Simulation summary

compound; system; theory; remark; thermodynamic threshold energy at 0 K [eV]
appearance of H⁺ from gaseous WH5 under electron impact (co-products: WH4 + 2 e⁻); -; r2SCAN-D4//ωB97X-D3(BJ); not checked against measurements; 15.94
EI fragmentation GeH3(CF3) + e⁻ → [CF3]⁺ + GeH3 + 2e⁻ (gas phase); -; ωB97M-V//ωB97X-D3(BJ); not checked against measurements; 12.22
dissociative ionization of gas-phase AlH2(PH3) by electron impact to give AlH(PH3)⁺ + H + 2e⁻; -; CCSD(T)//ωB97X-D3(BJ); not checked against measurements; 9.36
the gas-phase ion-pair formation e⁻ + HfCp2(OH) → HfCp2⁺ + OH⁻ + e⁻; -; B2GP-PLYP-D3(BJ)//ωB97X-D3(BJ); not checked against measurements; 9.11
gas-phase dissociative ionization e⁻ + FeCpCl(CO)2 → FeCl(CO)2 + Cp⁺ + 2 e⁻; -; B2GP-PLYP-D3(BJ)//ωB97X-D3(BJ); "not checked against measurements; a ground state's spin is unsure; spin-contaminated"; 11.51
the gas-phase dissociative ionization e⁻ + CoCl2(OH2) → CoCl(OH2) + Cl⁺ + 2 e⁻; -; r2SCAN-D4//ωB97X-D3(BJ); not checked against measurements; 16.81
dissociative ionization of gas-phase IrCl3Br by electron impact to give IrCl3⁺ + Br + 2e⁻; -; B2GP-PLYP-D3(BJ)//ωB97X-D3(BJ); "not checked against measurements; includes a large, rough spin-orbit shift; a ground state's spin is unsure"; 11.09
the gas-phase ion-pair formation e⁻ + CuCl(C2Me2) → Cu(C2Me2)⁺ + Cl⁻ + e⁻; C2Me2: 2-butyne; B2GP-PLYP-D3(BJ)//ωB97X-D3(BJ); not checked against measurements; 7.26
gas-phase dissociative electron attachment e⁻ + BMe(OMe) → BMe + OCH3⁻; -; ωB97M-V//ωB97X-D3(BJ); not checked against measurements; 3.07
dissociative electron attachment to gas-phase Ir(SiH3)(CO)3 producing Ir(CO)3⁻ and SiH3; -; B2GP-PLYP-D3(BJ)//ωB97X-D3(BJ); not checked against measurements; 0.46
gas-phase ion-pair dissociation e⁻ + Ir(O)H2 → Ir(O)H⁺ + H⁻ + e⁻; -; ωB97M-V//ωB97X-D3(BJ); not checked against measurements; 11.53
appearance of Cl⁺ from gaseous TaFCl3 under electron impact (co-products: TaFCl2 + 2 e⁻); -; B2GP-PLYP-D3(BJ)//ωB97X-D3(BJ); "not checked against measurements; a ground state's spin is unsure"; 17.19